{"formula": "AlB2N2P", "sg": "I-4m2", "case": "-2.4% uniaxial strain along [100]", "xc": "PET-MAD-S 1.6 (machine-learned potential)", "average volume per atom [Å³/atom]": 9.2}
{"formula": "MoNi", "sg": "Pm-3m", "case": "on the lattice of WMo", "xc": "DFT (r2SCAN)", "remark": "doubtful", "average band velocity magnitude at EF [10⁵ m/s]": 3.352, "ħω_p (directional average) [eV]": 6.296, "(ρλ)_avg over directions [10⁻¹⁶ Ω m²]": 4.973}
{"formula": "TaTiC", "sg": "P3m1", "case": "on the lattice of TiWC", "xc": "DFT (r2SCAN)", "average nearest-neighbor distance [Å]": 2.113, "mean Ta-site bond distance (CN = 3) [Å]": 2.148}
{"formula": "ceria (CeO2)", "sg": "Fm-3m", "case": "+2.25% biaxial strain in the (001) plane, other dimensions held", "xc": "DFT-PBEsol", "theoretical band gap [eV]": 1.80, "observed": "unstrained CeO2 (Fm-3m): band gap = 3.2 eV (approximate value)"}
{"formula": "Sn3In", "sg": "I4/mmm", "xc": "PET-OMat-S (machine-learned potential)", "formation enthalpy [eV per atom]": 0.03}
{"formula": "TiRu", "sg": "Pm-3m", "case": "on the lattice of RuAl", "xc": "DFT (r2SCAN)", "dimensionless electron–phonon coupling λel-ph": 0.131, "average distance an electron travels between collisions at 300 K [nm]": 40.88}
{"formula": "hcp yttrium", "sg": "P63/mmc", "case": "at 1 GPa", "xc": "DFT-PBEsol", "Debye temperature derived from elastic moduli [K]": 249.0, "observed": "Y (P63/mmc) at ambient pressure: Debye temperature = 248 K (calorimetric, limit T to 0 K)"}
{"formula": "SrMg2Sb2", "sg": "P-3m1", "xc": "DFT (r2SCAN)", "theoretical smallest valence-to-conduction band gap at the same k-point [eV]": 2.091}